DFT results

Within r2SCAN meta-GGA, rhombohedral NbIn2Zn2N5 (#166) is found to have a mean atomic volume of 12.1 Å^3/atom.

BeSi2O5 (Aem2) was studied in r²SCAN+rVV10, where its mean atomic volume equals 11.4 Å^3/atom.

Within r²SCAN+rVV10, AuSn2SiAs3 (Pc) is found to have a theoretical density of 7.06 g/cm3, a signed distance to the hull of all other phases (positive above) of 53 meV per atom, an E_coh of 3.60 eV/atom and a DOS(E_F) of 0.21 per eV per atom.

Within r²SCAN+rVV10, monoclinic Sn2O3 (tin sesquioxide) (#14) is found to have a total magnetic moment per atom of 0.00 μB/atom.

Ag2HfSiO5 (P21/c) was studied in r2SCAN meta-GGA, where its formation energy equals -2.31 eV/atom.

Within r2SCAN meta-GGA, B3 silver bromide is found to have a B_0 of 32 GPa. Experimentally, AgBr (Fm-3m) has a bulk modulus of 40.6 GPa.

monoclinic Zn2Ag2SiO5 (#4) was studied in r2SCAN meta-GGA, where its theoretical density equals 5.95 g/cm3, its signed distance to the hull of all other phases (positive above) equals 48 meV per atom and its E_coh equals 4.34 eV/atom.

Within r²SCAN+rVV10, monoclinic SnZrS4 (#13) is found to have a formation energy of -1.10 eV/atom.

Ga2Si (P2/c) was studied in r2SCAN meta-GGA, where its theoretical density equals 4.71 g/cm3, its signed distance to the hull of all other phases (positive above) equals 30 meV per atom, its E_coh equals 3.42 eV/atom and its DOS(E_F) equals 0.13 per eV per atom.

RbMnO2 (I-42d) was studied in r²SCAN+U, where its shear modulus G equals 16 GPa and its modulus of elasticity equals 43 GPa.

Within r2SCAN meta-GGA, monoclinic WNF (#14) is found to have a mean atomic volume of 12.6 Å^3/atom.

Mn2CoPd2 (I4/mmm) was studied in r2SCAN meta-GGA (remark: the magnetic order is undecided), where its total magnetic moment per atom equals 0.00 μB/atom.

Within HSE06 hybrid DFT, orthorhombic ordered Mg0.5Zn0.5Se (#33) is found to have a total magnetic moment per atom of 0.00 μB/atom.

tetragonal Al4Cu3LiTe8 (#81) was studied in r2SCAN meta-GGA, where its shear modulus G equals 24 GPa and its modulus of elasticity equals 61 GPa.

Within a study of an altermagnet's splitting in HSE06 (with r²SCAN's k-mesh correction), rhombohedral Fe2Se3 (iron(III) selenide) (#167) (remark: from a coarse k-mesh) is found to have a HSE06 mean altermagnetic band splitting of 0.132 eV.

CrNbO5 (C2) was studied in r²SCAN+U+rVV10, where its theoretical density equals 4.32 g/cm3 and its signed distance to the hull of all other phases (positive above) equals 70 meV per atom.